DFT results

When Cs2Mo4O13 (dicesium tetramolybdate) (space group P-1) is calculated with r2SCAN, the electron effective mass in a direction tilted 5 degrees from the a axis is 11 m₀ and the electron effective mass at 18° from the c axis is 33 m₀. When NiCuI4 (space group C2) is calculated with r2SCAN+U+rVV10, the effective mass of electrons along the crystallographic b axis is 3.2 m₀, the electron effective mass at 5° from the c axis is 4.5 m₀ and the CB effective mass me* at 5° from the a* direction is 7.9 m₀. When armstrongite (CaZrSi6O15·2H2O) is calculated with r2SCAN, the effective mass of electrons along the crystallographic b axis is 1.7 m₀, the electron effective mass at 2° from the c axis is 4.0 m₀ and the CB effective mass me* at 2° from the a* direction is 7.2 m₀. When PuRb2Br4F2 (space group C2/m) is calculated with r2SCAN+rVV10, the effective mass of electrons along the crystallographic b axis is 7.6 m₀. We ran r2SCAN on alpha-trizinc diphosphide (space group P42/nmc) and found that its in-plane (ab) electron effective mass is 0.19 m₀ and its c-axis electron effective mass is 0.26 m₀. When Mo2DyRbO8 (space group P-3m1) is calculated with r2SCAN, the in-plane (ab) electron effective mass is 1.2 m₀ and the c-axis electron effective mass is 6.3 m₀. When CsGeVI6 (space group C2) is calculated with r2SCAN+U+rVV10, the effective mass of electrons along the crystallographic b axis is 6.0 m₀ and the me* along a is 7.2 m₀. We ran r2SCAN+rVV10 on N4H16HgBr6 (space group P4/mnc) and found that its in-plane (ab) electron effective mass is 0.86 m₀ and its c-axis electron effective mass is 0.24 m₀. When PdAcBr (space group P-3m1) is calculated with r2SCAN+rVV10, the in-plane (ab) electron effective mass is 2.2 m₀ and the c-axis electron effective mass is 8.2 m₀. We ran r2SCAN+U on Ni3OF5 (space group P21) and found that its effective mass of electrons along the crystallographic b axis is 18 m₀. We ran r2SCAN+U on CoNa2KO4 (space group I-42m) and found that its in-plane (ab) electron effective mass is 30 m₀ and its c-axis electron effective mass is 20 m₀. When Sr6N3Br2Cl (space group P-3m1) is calculated with r2SCAN, the in-plane (ab) electron effective mass is 0.55 m₀ and the c-axis electron effective mass is 0.61 m₀. We ran r2SCAN+rVV10 on PdCs3Cl5 (space group P4/mbm) and found that its c-axis electron effective mass is 7.7 m₀. We ran r2SCAN on K2Ni2ZrS4 (space group P-1) and found that its me* along a is 0.30 m₀, its electron effective mass me* at 6° from the (001) normal is 0.72 m₀ and its me* at 13° from the (010) plane normal is 2.5 m₀. When NiSeO3 (nickel(II) selenite) (space group C2/m) is calculated with r2SCAN+U+rVV10, the me* (7° from [10−1]) is 0.99 m₀, the me* (9° from [101]) is 2.7 m₀ and the effective mass of electrons along the crystallographic b axis is 3.0 m₀. We ran r2SCAN+U+rVV10 on Mn5CaCl12 (space group C2/m) and found that its effective mass of electrons along the crystallographic b axis is 1.3 m₀ and its me* along a is 1.3 m₀.